DFT results

compound & symmetry & method & remark & result \\
\hline
NbW4V5 & P4/mmm & DFT-LDA & doubtful & N(E) within ~0.2 eV of EF 0.932 states/eV per atom \\
TiSi3O8 & P2/m & GGA-PBEsol & - & electron effective mass m* 1.09 m_e \\